Simulation summary

1. α-cristobalite SiO2(101) slab bearing 4.9 single silanols (≡Si-OH) per square nanometer of surface, band of the torsion of OH bonded to Si (one mode per cell) at the reacting site before the step O-HfCl3* + iPrOH → O-HfCl2(OiPr)* + HCl (earlier: HfCl4 binds at O-H and loses Cl as HCl), cell area 1.6 nm²: rev-vdW-DF2 (remark: not checked against measurements) IR intensity per cell with the field normal to the surface 2.9 km/mol
2. zinc blende SiC, point defect Fe_C, q = +3, spin moment 3 μB, Fe relaxed off-site into an interstitial-vacancy-like configuration, without phonon-carrier scattering: r2SCAN + T-matrix and Boltzmann transport (remark: this method missed its lab check on dopants that give free carriers; the defect's scattering is probably a little low; leaves out scattering by the defect's spin or reorientation; may not be converged in the phonon mesh; rough, as it's largely extrapolated to long waves) lattice part of the thermal conductivity at 300 K with 1 × 10²¹ defects per cm³ 71.6 W m⁻¹ K⁻¹